Simulation summary

Compound, Space group, Case, Functional, Theoretical band gap E_g [eV]
Au4Al3, #139, +1.8% shear strain between [110] and [001], HSE06, 0.00